Relaxed structures from a DFT study of the reaction Se-Se + HCl → Se-Cl + H-Se of one molecule with one Se-Se bond in amorphous As2Se3

They can include metastable forms, forms that only their symmetry keeps from distorting, and reference structures, such as a clean host or a free molecule. Many lattices were held, and may come from another functional. Learned potentials proposed many of the starting structures, and made any amorphous part.

A cell of the film after the reaction (42 As, 1 Cl, 1 H and 63 Se atoms), relaxed in r2SCAN+rVV10:
107
Lattice="14.5359 -0.3876 0.4641 -0.3827 14.5631 0.4318 0.491 0.4593 14.5734" pbc="T T T"
As 11.465 2.08 0.444
Se 4.584 5.975 0.416
As 1.396 10.402 0.363
Se 1.412 1.724 0.671
As 2.437 14.332 0.83
Se 1.456 8.072 1.02
As 7.311 1.137 1.242
As 6.467 12.107 1.528
Se 8.759 12.925 1.481
Se 11.21 6.59 1.617
As 5.776 8.73 2.038
Se 5.984 2.983 2.076
As 12.614 8.494 2.208
Se 2.885 11.12 2.172
As 12.878 4.973 2.338
As 12.764 11.713 2.276
Se 10.855 10.163 2.389
As 9.222 3.717 2.591
Se 1.887 4.939 2.594
Se 7.616 7.22 2.551
Se 5.479 14.007 2.641
As 2.218 2.498 2.787
As 4.21 5.578 2.768
Se 8.779 1.401 3.152
Se 11.488 3.316 3.408
Se 6.401 10.608 3.444
Se 4.021 7.887 3.485
Se 12.136 13.587 3.586
Se 0.154 2.178 3.978
As 1.336 11.403 3.987
Se 13.346 8.091 4.474
Se 2.091 13.621 4.572
As 7.045 6.974 4.866
Se 9.189 12.356 5.338
As 11.389 6.966 5.393
As 1.063 3.814 5.532
Se 8.5 5.146 5.459
Se 8.447 8.789 5.694
Se 2.51 10.173 5.737
As 12.855 12.912 5.789
H 10.903 -0.061 5.862
Se 6.416 14.161 5.992
Se 3.041 2.476 6.13
Se 12.556 4.916 6.083
As 11.101 11.156 6.205
Se 12.273 0.319 6.305
As 4.673 12.499 6.283
Se 1.086 6.921 6.451
Cl 8.636 1.558 6.838
As 1.237 13.614 6.831
Se 10.388 2.953 7.019
Se 4.5 6.092 6.97
As 7.912 12.836 7.314
Se 13.773 9.726 7.463
As 1.328 11.212 7.543
Se 8.081 5.68 7.705
Se 11.269 7.747 7.687
Se 6.156 11.121 7.672
As 8.877 8.001 7.899
Se 3.354 13.557 8.04
Se 14.423 3.096 8.072
As 13.766 5.44 8.105
Se 5.481 2.381 8.151
As 2.545 6.587 8.293
As 3.157 3.053 8.463
Se 10.859 11.749 8.541
As 5.648 7.449 8.624
Se 3.54 8.771 8.809
Se 1.742 1.208 9.385
As 10.541 2.313 9.37
As 12.505 10.18 9.441
Se 6.414 14.14 9.823
Se 11.351 4.49 9.899
Se 5.418 5.574 10.127
As 7.853 10.981 10.164
As 6.372 1.759 10.287
Se 8.451 3.07 10.338
Se 13.954 11.842 10.576
Se 0.372 4.748 10.818
As 1.581 9.495 10.853
Se 6.275 9.472 11.255
As 1.024 2.471 11.373
Se 9.753 10.115 11.473
Se 2.966 11.446 11.463
Se 12.101 13.006 11.49
Se 8.725 6.697 11.58
As 3.933 0.837 11.675
As 7.028 12.838 11.736
Se 3.272 3.196 11.825
Se 2.688 7.692 11.94
As 12.595 4.407 12.033
As 6.446 6.202 12.201
Se 9.039 13.997 12.366
Se 12.163 2.128 12.612
As 8.146 8.763 12.67
Se 6.738 3.944 12.929
Se 14.394 9.12 13.135
Se 1.709 14.352 13.357
Se 3.844 10.783 13.498
As 0.924 7.582 13.619
As 11.858 11.791 13.571
Se 5.319 0.793 13.69
As 9.388 12.2 13.933
As 5.081 3.999 14.7
Se 10.076 4.039 14.776
Se 13.799 4.103 14.937
Se 12.839 13.531 14.895

A cell of the film after the gas was taken out (42 As and 63 Se atoms), relaxed in r2SCAN+rVV10:
105
Lattice="14.5359 -0.3876 0.4641 -0.3827 14.5631 0.4318 0.491 0.4593 14.5734" pbc="T T T"
Se 4.693 5.985 0.339
Se 1.252 1.89 0.622
As 2.224 14.444 0.974
Se 1.524 8.19 1.052
As 7.38 1.157 1.308
Se 11.314 6.869 1.473
As 6.525 12.138 1.539
Se 8.824 12.933 1.454
As 5.914 8.714 2.012
Se 6.019 3.005 2.071
As 12.927 5.16 2.09
As 12.715 8.716 2.238
Se 2.952 11.273 2.15
Se 1.849 5.126 2.431
As 9.256 3.837 2.507
As 12.712 11.992 2.495
Se 7.722 7.18 2.559
Se 10.911 10.319 2.57
As 2.147 2.701 2.676
As 4.197 5.628 2.679
Se 5.64 13.997 2.791
Se 8.872 1.534 3.18
Se 11.566 3.53 3.239
Se 6.504 10.594 3.417
Se 4.141 7.925 3.453
Se 11.897 13.892 3.672
Se 0.159 2.444 4.004
As 1.403 11.447 3.983
Se 13.456 8.06 4.426
Se 1.942 13.731 4.582
As 7.087 6.796 4.843
As 11.45 6.986 5.308
Se 8.684 5.078 5.423
Se 9.051 12.456 5.397
As 1.273 3.95 5.543
Se 2.664 10.327 5.744
Se 8.298 8.705 5.755
Se 6.881 0.006 5.942
As 12.635 13.341 5.909
Se 12.549 4.929 5.991
Se 3.03 2.38 6.226
As 11.049 11.446 6.271
As 4.765 12.847 6.316
Se 12.331 0.817 6.569
Se 0.937 7.186 6.696
Se 4.417 5.998 6.945
As 1.21 13.67 6.875
Se 10.021 1.272 7.014
Se 13.729 10.002 7.253
As 1.345 11.269 7.502
As 7.939 12.991 7.451
Se 11.294 7.859 7.581
Se 6.125 11.291 7.591
Se 8.242 5.524 7.68
As 8.901 7.88 7.909
Se 14.569 3.218 8.01
As 13.636 5.455 8.073
Se 3.311 13.629 8.1
Se 5.376 2.252 8.369
As 2.516 6.574 8.365
As 3.05 2.956 8.578
As 5.669 7.314 8.555
Se 10.868 11.91 8.649
Se 3.622 8.702 8.813
As 12.549 10.256 9.331
As 10.36 1.412 9.439
Se 11.366 3.63 9.387
Se 1.599 1.125 9.469
Se 6.198 13.87 9.974
Se 8.423 2.704 10.054
Se 5.446 5.452 10.078
As 7.876 10.827 10.156
As 6.289 1.519 10.448
Se 14.038 11.806 10.593
As 1.654 9.502 10.867
Se 14.698 4.244 11.202
Se 6.376 9.243 11.272
As 0.88 2.415 11.417
Se 8.836 6.485 11.406
Se 9.83 10.023 11.397
Se 3.075 11.45 11.438
As 12.281 4.126 11.602
Se 12.304 13.037 11.607
As 3.818 0.796 11.819
As 7.008 12.559 11.814
Se 3.14 3.16 11.866
Se 2.744 7.697 11.977
As 6.55 6.087 12.105
Se 8.985 13.806 12.359
Se 12.003 1.972 12.598
As 8.324 8.539 12.578
Se 6.734 3.827 12.867
Se 14.48 9.176 13.134
Se 3.915 10.823 13.5
Se 1.593 14.293 13.502
As 0.996 7.656 13.675
As 11.997 11.847 13.696
Se 5.164 0.798 13.857
As 9.486 12.099 13.983
Se 13.664 4.367 14.604
As 5.126 3.994 14.681
Se 9.998 4.085 14.694
As 11.958 2.692 14.944
As 1.957 10.972 14.927
Se 12.777 13.681 15.028
